amorphous SiO2 with 4.1 OH per nm², band of the torsion of OH bonded to Si (one mode per cell) at the reacting site before the step O-H* + Si(nPr)(OMe)3 → O-Si(OMe)3* + C3H8, 1.5 nm² cell / r2SCAN+rVV10 (remark: not checked against measurements; one small patch, and a learned potential made the glass; less sure, as it couples to atoms that were held) / infrared intensity (per cell, field normal to the surface): 22 km/mol